{"compound": "otherwise hydrogen-covered 4H-SiC(0001̄)", "system": "reaction Cl* + H* → HCl(g) (recombinative desorption) at two neighbouring top atoms (C-Cl and C-H), 0.98 nm² supercell", "method": "r²SCAN+rVV10", "remark": "this method missed its lab check on barriers; its electronic state is in doubt; the saddle may be that of another motion", "E_act [eV]": 3.32, "E_a,rev (from an intermediate) [eV]": 0.04}
{"compound": "AlN(0001) with 75% of the top-layer Al atoms terminated by OH and 25% by H₂O", "system": "etch step *Al + *OH + HF(g) + H2O(g) → *Al-F + H2O(g) + H2O(g) (HF turning OH into H2O, with H2O as the proton's relay), cell area 1.00 nm²", "method": "HSE06-D3(BJ)//r²SCAN+rVV10", "remark": "not checked against measurements; a lower path may exist; other bonds change too; the polar slab has an unscreened field; the surface is metastable, as it has a lower form", "activation barrier (from an intermediate) [eV]": 0.72, "transition-state energy relative to the separated reactants [eV]": -0.68, "backward barrier from the surface-bound products [eV]": 0.89, "effective barrier (largest energy rise from an earlier to a later state along the pathway, including desorption) [eV]": 1.20}
{"compound": "α-cristobalite SiO2(101) with 4.9 single silanols per nm²", "system": "reaction O-WF5* + H → O-WF4* + HF (ligand's removal by a hydrogen atom; following O-H* + WF6 → O-WF5* + HF; the grafted W is bonded to one O of the surface), 1.63 nm² cell", "method": "HSE06-D3(BJ)//r²SCAN+rVV10 with a ωB97M-V cluster correction", "remark": "not checked against measurements", "reaction barrier with respect to the adsorbed initial state [eV]": 0.64, "transition-state energy relative to the separated reactants [eV]": 0.66, "backward activation energy from the adsorbed product complex [eV]": 2.25}
{"compound": "bare Cu(111)", "system": "reaction BuNH2 → C4H10N* + H* (by C-H scission; BuNH2 = butylamine), 0.88 nm² cell", "method": "optB88-vdW//r²SCAN+rVV10", "remark": "r2SCAN+rVV10 missed its lab check on barriers", "reaction barrier from the adsorbed state [eV]": 1.29, "transition-state energy relative to the separated reactants [eV]": 0.19}
{"compound": "H-covered GaN(000-1)", "system": "reaction SiH4(g) + H* → SiH3* + H2(g) (exchange with a surface group; the molecule's H atom bonds to the surface group's H atom, and the rest of the molecule stays on the surface) at a surface N atom, H on three top atoms in four, 1.05 nm² cell", "method": "rev-vdW-DF2//r²SCAN+rVV10", "remark": "not checked against measurements", "energy barrier measured from the adsorbed state [eV]": 0.72, "transition-state energy relative to the separated reactants [eV]": 0.39, "backward barrier from the adsorbed products [eV]": 0.75, "overall reaction barrier, maximum energy rise from any state to a subsequent state, including product desorption [eV]": 0.72}
{"compound": "amorphous InGaZnO₄ with 6.9×10¹⁴ OH/cm²", "system": "reaction O-H* + WF6 → O-WF5* + HF (first ligand exchange), 1.16 nm² supercell", "method": "rev-vdW-DF2//r²SCAN+rVV10", "remark": "r2SCAN+rVV10 missed its lab check on barriers; a lower path may exist; one patch of a glass that a learned potential made; other bonds change too", "energy barrier measured from the adsorbed state [eV]": 0.33, "transition-state energy relative to the separated reactants [eV]": -1.03, "backward barrier from the adsorbed products [eV]": 0.44, "overall reaction barrier, maximum energy rise from any state to a subsequent state, including product desorption [eV]": 0.75}
{"compound": "bare InP(110)", "system": "reaction HfCl4 → HfCl3* + Cl* (dissociative adsorption), 1.47 nm² cell", "method": "r²SCAN+rVV10", "remark": "this method missed its lab check on barriers", "energy barrier measured from the adsorbed state [eV]": 0.50, "transition-state energy relative to the separated reactants [eV]": -0.98, "reverse reaction barrier [eV]": 0.09}
{"compound": "amorphous Si₃N₄, surface groups: 4.3 NH₂/nm² + 4.3 NH/nm²", "system": "reaction N-H* + MoCl5 → N-MoCl4* + HCl at a full inhibitor layer of trichloro(propyl)silane (bound by Si(nPr)Cl3 + H* → SiC3H7Cl2* + HCl; 2.6 per nm²), surface cell area 1.16 nm²", "method": "HSE06-D3(BJ)//r²SCAN+rVV10", "remark": "not checked against measurements; from a constrained structure, not a true saddle; its edge-sharing tetrahedra may be unusually reactive; its electronic state is in doubt; one patch of a glass that a learned potential made; the slab has a lower form", "reaction barrier from the adsorbed state [eV]": 1.60}
{"compound": "(110) face of silicon in which every outermost atom carries one hydrogen atom", "system": "reaction Si-H* + SiH3Cl → Si-Cl* + SiH4, surface cell area 1.25 nm²", "method": "rev-vdW-DF2//r²SCAN+rVV10", "remark": "r2SCAN+rVV10 missed its lab check on barriers", "reaction barrier from the adsorbed state [eV]": 1.75, "transition-state energy relative to the separated reactants [eV]": 1.53}
{"compound": "Ge(100)-(2×1), with one Cl on each dimer atom", "system": "etch step (*Ge)GeCl3 → *GeCl + GeCl2(g) (GeCl2 leaving; once the site has reacted with 2 Cl2), 1.28 nm² cell", "method": "HSE06-D3(BJ)//r²SCAN+rVV10", "remark": "r2SCAN+rVV10 missed its lab check on barriers; includes the strain of a crowded layer", "E_act [eV]": 0.48, "backward barrier from the adsorbed product state [eV]": 0.56}
{"compound": "chlorinated (1̄11) surface of monoclinic HfO₂, with 2.3 terminal and 6.9 bridging Cl per nm²", "system": "etch step *HfCl3 + HF(g) → *HfCl3-F + H (on 1 O) (HF splitting its H-F bond), 1.31 nm² supercell", "method": "RPBE//r²SCAN+rVV10", "remark": "not checked against measurements; includes the strain of a crowded layer", "energy barrier from the adsorbed state [eV]": 1.43, "transition-state energy relative to the separated reactants [eV]": 1.37, "E_a,rev [eV]": 0.40}
{"compound": "amorphous TiO2 with 4.1 OH per nm²", "system": "reaction O-H* + HfCp2Cl2 → O-Hf(C5H5)2Cl* + HCl (HfCp2Cl2 = dichlorobis(cyclopentadienyl)hafnium), 1.46 nm² cell", "method": "ωB97M-V//r²SCAN+rVV10", "remark": "r2SCAN+rVV10 missed its lab check on barriers; a lower path may exist; one patch of a glass that a learned potential made; the saddle covers only part of the step", "reaction barrier from the adsorbed state [eV]": 0.71, "transition-state energy relative to the separated reactants [eV]": -0.81}
{"compound": "a-MoO₃ surface (4.1 OH nm⁻²) representing the native oxide of molybdenum", "system": "reaction O-H* + Mo(NMe2)4 → O-Mo(NMe2)3* + HNMe2 (Mo(NMe2)4 = tetrakis(dimethylamido)molybdenum), surface cell area 1.46 nm²", "method": "rev-vdW-DF2//r²SCAN+rVV10", "remark": "r2SCAN+rVV10 missed its lab check on barriers; a higher saddle may lie on the way; a structure isn't fully relaxed; an unconfirmed saddle; one patch of a glass that a learned potential made", "reaction barrier from the adsorbed state [eV]": 0.79, "transition-state energy relative to the separated reactants [eV]": -2.37}
{"compound": "clean germanium-terminated silicon (001) surface, 2×1", "system": "reaction AsH3(g) → AsH2* + H* (dissociative adsorption) at the two atoms of one dimer (bare Ge and bare Ge), 2.36 nm² supercell", "method": "rev-vdW-DF2//r²SCAN+rVV10", "remark": "r2SCAN+rVV10 missed its lab check on barriers", "energy barrier measured from the adsorbed state [eV]": 0.74, "transition-state energy relative to the separated reactants [eV]": 0.06, "reverse reaction barrier [eV]": 1.55}
{"compound": "otherwise clean Si(001)-2×1 in which the first atom's dimer partner is one As atom", "system": "reaction Cl* + H* → HCl(g) (recombinative desorption) at neighbouring atoms of two dimers in one row (Si-Cl and Si-H), 2.36 nm² supercell", "method": "rev-vdW-DF2//r²SCAN+rVV10", "remark": "r2SCAN+rVV10 missed its lab check on barriers; the saddle may be that of another motion", "E_act [eV]": 2.76}
{"compound": "hydroxylated α-Al₂O₃ substrate, (0001) face, bridging OH site density 15.3 nm⁻²", "system": "reaction O-AlMe2* → O-Al(CH2)* + CH4 (hydrogen transfer between ligands; following O-H* + AlMe3 → O-AlMe2* + CH4; the grafted Al is bonded to one O and one OH of the surface), 1.37 nm² supercell", "method": "r²SCAN+rVV10", "remark": "not checked against measurements; a lower path may exist", "E_act [eV]": 2.89, "backward barrier from the adsorbed products [eV]": 1.04}
{"compound": "bare W(110)", "system": "reaction Hf(MeCp)2Me(OMe) → Hf(MeCp)2(OMe)* + Me* (Hf(MeCp)2Me(OMe) = methoxo(methyl)bis(methylcyclopentadienyl)hafnium) at a full inhibitor layer of acetic acid (bound by AcOH → C2H3O2* + ½ H2; 7.4 per nm²), 1.48 nm² cell", "method": "optB88-vdW//r²SCAN+rVV10", "remark": "not checked against measurements; from a constrained structure, not a true saddle; its electronic state is in doubt", "reaction barrier from the adsorbed state [eV]": 7.12}
{"compound": "clean NiSi(010) (Pnma setting, b the shortest axis)", "system": "etch step Cl2(g) → Cl (on 1 Si) + Cl (on 2 Ni) (Cl2 breaking its Cl-Cl bond), 1.13 nm² supercell", "method": "r²SCAN+rVV10", "remark": "not checked against measurements; no saddle was found; the surface is metastable, as it has a lower form", "energy barrier from the start of the reaction path [eV]": 0.00}
{"compound": "TiN (100), bare", "system": "reaction [C5H7O2]* + Mo(NtBu)2(NMe2)2 → NMe2* + [C5H7O2]Mo(NtBu)2(NMe2)* (Mo(NtBu)2(NMe2)2 = bis(tert-butylimido)bis(dimethylamido)molybdenum) at a full inhibitor layer of acetylacetone (enol) (bound by Hacac → C5H7O2* + ½ H2; 3.4 per nm²), surface cell area 1.78 nm²", "method": "r²SCAN+rVV10", "remark": "not checked against measurements; from a constrained structure, not a true saddle; its electronic state is in doubt", "reaction barrier from the adsorbed state [eV]": 5.04}
{"compound": "adsorbate-free β-Ga₂O₃(010)", "system": "ligand transfer O* + COCl2 → O-COCl* + Cl*, which hands Cl to a top Ga atom (originally bonded to 3 O), 1.37 nm² supercell", "method": "ωB97M-V//r²SCAN+rVV10", "remark": "not checked against measurements; the surface is metastable, as it has a lower form", "energy barrier from the adsorbed state [eV]": 0.38, "transition-state energy relative to the separated reactants [eV]": -0.63, "E_a,rev [eV]": 2.46, "largest cumulative energy rise between any state and a later one on the reaction pathway [eV]": 0.38}
{"compound": "non-crystalline MgAl₂O₄", "system": "reaction Mg-O + H2O → Mg-OH + H-O of one molecule with one Mg-O bond, single typical site, bond length 2.08 Å, first shell of target Mg: 5 O, of leaving O: 1 Al and 3 Mg, angles to the bond at O: 89°, 109°, 128°", "method": "rev-vdW-DF2 on r²SCAN+rVV10 geometries", "remark": "barely checked against measurements; a learned potential made the glass; other bonds change too; probably about 0.2 eV too low, to judge by coupled cluster on molecules; the search is unsure in glasses with a metal; includes the molecule's move from another atom, where it may react more easily", "transition-state energy above the molecule's lowest state beside the bond [eV]": 0.89}
{"compound": "hydroxylated monoclinic ZrO₂(1̄11) with 4.5 bridging OH nm⁻²", "system": "reaction MoCp2H2 → MoH(C5H5)2* + H* (MoCp2H2 = bis(cyclopentadienyl)dihydridomolybdenum), surface cell area 1.33 nm²", "method": "HSE06-D3(BJ)//r²SCAN+rVV10", "remark": "r2SCAN+rVV10 missed its lab check on barriers; includes a rearrangement of the surface", "reaction barrier from the adsorbed state [eV]": 2.46}
{"compound": "clean Si(001)-2×1 with a single Ga atom immediately beneath the site", "system": "reaction SiH4(g) → SiH3* + H* (dissociative adsorption) at the two atoms of one dimer (bare Si and bare Si), 2.36 nm² supercell", "method": "rev-vdW-DF2//r²SCAN+rVV10", "remark": "r2SCAN+rVV10 missed its lab check on barriers", "energy barrier measured from the adsorbed state [eV]": 0.35, "transition-state energy relative to the separated reactants [eV]": -0.01, "reverse reaction barrier [eV]": 1.99}